Computed values

crystal & space group & case & theory & remark & result & experimental value \\
\hline
Cd4Se2STe & Pmm2 & - & DFT (r2SCAN) & - & computed energy band gap 0.82 eV & - \\
titanium monosilicide & No. 65 & - & DFT (r2SCAN) & - & DOS near E_F (about ±0.4 eV) 0.548 states/eV per atom & - \\
NiBi2 intermetallic & No. 12 & (001)-oriented surface, t_film = 16.4 Å & DFT-PBE & - & work function Φ 3.98 eV & - \\
MoSeTe & No. 164 & - & HSE06@PBE & - & computed E_g (direct) 1.768 eV & - \\
NbCoPb intermetallic & No. 216 & - & DFT-PBE & - & average electron effective mass 1.38 m_e & - \\
germanium-III & - & (001)-oriented surface, hydrogen-terminated film, 5.4 Å thick & DFT-PBE & - & computed energy band gap 1.78 eV & - \\
CaMgO4 & P21/c & - & DFT-PBE & - & hole conductivity effective mass (directional harmonic mean) 1.984 m_e & - \\
Si4C3Ge & No. 8 & (010)-oriented surface, t_film = 8.0 Å & revPBE & doubtful: it includes the strain energy of another functional's geometry & surface formation energy 0.83 J/m2 & - \\
Al4In2NAs5 & No. 156 & - & DFT-PBEsol & - & unit-cell edge length a 3.976 Å; lattice parameter c 19.54 Å & - \\
AuGaO3 (gold gallium oxide) & No. 9 & (010)-oriented surface, t_film = 12.5 Å & PBE+D3(BJ) & - & computed E_g (direct) 1.407 eV & - \\
Hf2ZrS6 & R-3 & sheet, 2 layers & r2SCAN+rVV10 & - & E_vac − E_CBM 5.27 eV & - \\
α-stannous oxide & - & two-dimensional crystal, 5-layer & DFT (LDA) & - & energy of cleavage 0.56 J/m2 & - \\
FeOCl & P2/c & - & DFT (r2SCAN) & - & computed widest band gap in the vicinity of the Fermi level 1.094 eV; computed energy of the lowest unoccupied state relative to the highest occupied state 1.094 eV & FeOCl (Pmmn): band gap = 1.9 eV \\
WMoO4 (tungsten molybdenum oxide) & No. 187 & Cl(O) defect (next to 3 W), with 6.25% chlorine & DFT-PBE & doubtful: the moment doesn't fit the electron count, so bands are partly filled on this k-mesh & total magnetization of the cell 0.748 Bohr magnetons; largest on-site spin moment 0.199 Bohr magnetons & - \\
LiPdAgIn intermetallic & No. 216 & (110)-oriented surface, t_film = 6.8 Å & DFT-PBE & - & DOS near E_F (about ±0.2 eV) 0.538 states/eV per atom & - \\
WC-type molybdenum monocarbide & - & (11-20)-oriented surface, t_film = 8.7 Å & DFT (r2SCAN) & - & surface formation energy 3.58 J/m2 & - \\